First-principles data

crystal & functional & remark & result \\
\hline
the reaction RhCl2* → RhCl* + Cl* on Rh(100) & harmonic transition-state theory on optB88-vdW//rev-vdW-DF2 & the same calculation in rev-vdW-DF2 missed its lab check on barriers & log10 k$_{fwd}$ (s⁻¹) at 200 °C 11.0; log10 k$_{fwd}$ (s⁻¹) at 300 °C 11.4; log10 k$_{fwd}$ (s⁻¹) at 400 °C 11.6; log₁₀(k_−1/s⁻¹), reverse step, per site with θ = 1 for each reacting adsorbate, T = 300 °C 9.1 \\
surface reaction CHCHCHC(ads) + O(ads) → CCHCHC(ads) + OH(ads) on Ir(100) & harmonic transition-state theory on rev-vdW-DF2 & this method missed its lab check on barriers & log₁₀(k$_{1}$/s⁻¹), forward step, per site with θ = 1 for each adsorbed reactant, T = 200 °C 5.4; log₁₀(k$_{1}$/s⁻¹), forward step, per site with θ = 1 for each adsorbed reactant, T = 300 °C 6.7; log₁₀(k$_{1}$/s⁻¹), forward step, per site with θ = 1 for each adsorbed reactant, T = 400 °C 7.6; log₁₀(k_−1/s⁻¹), reverse step, per site with θ = 1 for each reacting adsorbate, T = 300 °C 4.5 \\